Simulation summary

In at the Σ3 (112)[1-10] symmetric tilt grain boundary in fcc Rh, most stable site, one solute atom per 0.71 nm² by DFT (r2SCAN) -> distance between the indium solute and its closest rhodium neighbor 2.67 Å, QTAIM charge of the In solute 0.81 e, V$_{Vor}$(In solute) 16.0 Å^3